Calculated properties

At the r2SCAN+rVV10 level, anatase TiO2 with 1 Ga for Ti and 1 Ta for Ti in 8 formula units (lowest arrangement found, stress-free, space group P-42m) (remark: not checked against measurements) shows an avg. bond distance for Ti of 1.947 Å, a shortest bond distance involving titanium of 1.891 Å, an effective coordination number of Ti of 5.9, a maximum atomic displacement of Ti relative to its ideal position of 0.06 Å, an avg. bond distance for Ga of 1.965 Å and a shortest bond distance involving gallium of 1.935 Å. According to RPBE, interstitial O at the metastable form of the coincidence interface of Al-terminated θ-CuAl2(001) with Ta-terminated WC-type TaN(0001) (one solute atom per 1.08 nm², matched at 3:15 surface cells, rotated by 15°, TaN strained by 0.1% and -3.7%) (remark: the same calculation in r2SCAN missed its lab check; an idealized interface, with no sites tried inside the TaN; the clean interface may be only metastable; the conductor would break within itself first; the fracture surfaces are metastable) has a solute-induced change in the work of separation per solute atom in the Rice-Wang model, solute on the TaN side after fracture (negative = embrittling) of -1.14 eV. According to rev-vdW-DF2, the reaction CH3C(O)CCHC(CCH)CH(CH)CH2* + O* → CH3C(O)CCHC(CCH)CH(C)CH2* + OH* on the Ru(10-15) surface has a length of the breaking C-H bond in the transition state of 1.37 Å, a length of the forming H-O bond in the transition state of 1.24 Å, a modulus of the imaginary harmonic frequency of the transition structure on a rigid slab of 1481 cm-1, a net adsorbate charge at the transition state from Bader analysis of -2.37 e and a ZPVE correction to the forward barrier height of -0.13 eV. According to ωB97X-D3(BJ), gaseous TaHCl4⁻ (doublet, anion of: tetrachlorohydridotantalum) has a lowest Hirshfeld spin population on a single Cl atom of 0.01 and a maximum Hirshfeld atomic spin population for Cl of 0.08. According to HISS, substitutional Si on the N site in AlN (aluminium nitride) (total magnetization (μB): 2 for q = +1, 1 for q = 0) has a configuration coordinate displacement ΔQ for the +1/0 transition of 1.71 amu^½ Å and a largest shift in atomic position between the relaxed +1 and 0 charge states of 0.24 Å. At the binary-encounter-Bethe (BEB) theory on Hartree-Fock orbitals with an ωB97M-V threshold level, gaseous B(CF3)Cl2 (name: dichloro(trifluoromethyl)borane) (remark: not checked against measurements) shows a Maxwell-averaged electron ionisation rate coefficient ⟨σv⟩ at Te = 2 eV of 6.8e-17 m³/s, a Maxwell-averaged electron ionisation rate coefficient ⟨σv⟩ at Te = 3 eV of 8.6e-16 m³/s, a Maxwell-averaged electron ionisation rate coefficient ⟨σv⟩ at Te = 5 eV of 8e-15 m³/s and a Maxwell-averaged electron ionisation rate coefficient ⟨σv⟩ at Te = 10 eV of 5.5e-14 m³/s. At the optB88-vdW//rev-vdW-DF2 level, the elementary step SiH2Cl2* → SiH2Cl* + Cl* on NiSi(111) (Ni/Si termination, Si precoverage 2.6 nm⁻²) (surface cell area 1.16 nm²) (remark: not checked against measurements) shows an energy of reaction with all species adsorbed separately of -0.68 eV. According to DD-PBE0 on r2SCAN geometries, interstitial Al in amorphous CaMgSi2O6 (total charge +2, EF halfway between the band edges, sample mean over cells with the metal at each cell's lowest-energy site) (remark: not checked against measurements; a learned potential made the glass; charge or spin leaves the guest in some cells) has a dissolution energy with respect to a free Al atom of -5.15 eV.